Task: estimate the PBE0 result for Ba₃MgSi₂O₈ in P3̄m1.
Answer: calculated smallest direct gap 7.52 eV and density ρ 5.19 g/cm3

Task: estimate the r2SCAN+rVV10 result for SnSb₂ in P3̄m1.
Answer: G 28 GPa and tensile modulus 68 GPa